Simulation summary

Calculations on Y2Sc2AlN5 [R3m] (-2% uniaxial strain along [1-100]) with evGW0@r²SCAN yield a theoretical bandgap of 0.8 eV.
With TASK, we obtain for Sb2Se2Te [R3m] a theoretical bandgap of 0.5 eV.
With SCAN, we obtain for intermetallic IrAl3 [Pm-3n, No. 223] an atomic volume of 14 Å³ per atom.
With PBEsol, we obtain for ScGeS [P4/nmm, No. 129] a formation energy of -1.3 eV/atom.
With r2SCAN, we obtain for MoCuAl2 [P4/mmm] an electronic density of states near the Fermi level (within about 0.2 eV) of 0.327 states/eV per atom, a Fermi velocity averaged over the Fermi surface of 5.446 10⁵ m/s, a spin polarization near the Fermi level of 35.07 % and a largest atomic spin magnetic moment of 0.567 μ_B.
With PBEsol, we obtain for the lanthanum gold fluoride LaAuF6 [Fm-3m, No. 225] (remark: without LO-TO splitting) a highest optical phonon frequency at Γ of 548 cm⁻¹.
Calculations on ordered Sc0.5Al0.5N [P3m1, No. 156] with PBEsol yield a calculated density of 3.392 g/cm3, a ⟨d_NN⟩ of 1.940 Å, an a-axis lattice constant of 3.328 Å, a unit-cell edge length c of 5.102 Å and a ⟨d⟩ from the Sc site to its 4 NNs of 2.046 Å.
Calculations on the strontium palladium arsenide SrPd2As2 [Fmmm, No. 69] with PBEsol yield an atomic volume of 19 Å³ per atom.
Calculations on zinc-blende BeSe with r²SCAN+rVV10 yield an atomic volume of 17 Å³ per atom.
Calculations on the thallium indium sulfide TlInS [Cmcm, No. 63] with PET-MAD-S 1.6 (machine-learned potential) yield a lowest q = 0 optical phonon frequency ν_opt (minus sign if imaginary) of 29.62 cm⁻¹.
Calculations on the potassium scandium chloride K3ScCl6 [R-3, No. 148] with HSE06 yield a theoretical smallest direct gap of 5.898 eV.
With GAM, we obtain for TiSiO4 [P63mc, No. 186] a formation energy of -2.6 eV/atom.
With DD-PBE0, we obtain for KRbPdO2 [C2/m] a theoretical bandgap of 3.8 eV.
Calculations on Ga2AlBP4 [P3m1, No. 156] ((10-10)-plane biaxial strain: -1.5%) with HSE06 yield a theoretical bandgap of 1.3 eV.
With HSE06, we obtain for intermetallic ScZrRuRh [F-43m, No. 216] a bulk modulus B of 176 GPa.
With PBEsol, we obtain for CsBaSrO6I [R3, No. 146] a shear modulus (VRH average) of 21.72 GPa, a VRH Young's modulus of 56.89 GPa, an elastic stiffness constant C11 of 78.59 GPa, an elastic stiffness constant C12 of 22.39 GPa, an elastic stiffness constant C13 of 39.11 GPa and an elastic stiffness constant C33 of 98.83 GPa.